## Pd2Ta(100) surface (space group Immm, No. 71), 4.3 Å slab
r²SCAN+SOC results
theoretical bandgap: 0.00 eV